Computed values

rhombohedral CdSnF6 (R-3, rhombohedral), Cd vacancy defect (Vac_Cd), under the most favorable growth conditions for the defect
functional: r2SCAN with HSE06 band edges
remark: further charges may be stable
E_form (EF at midgap): 1.93 eV